DFT results

formula & method & slope of E$_g$ versus pressure [meV/GPa] & calculated ∂E$_g$/∂(ln V) [eV] & calculated slope of the minimum direct gap vs. ln(V/V$_0$) [eV] & bulk modulus (K) [GPa] \\
\hline
α-bismuth tetratitanate & DFT-r2SCAN & -1.8 & 0.22 & -1.13 & 123 \\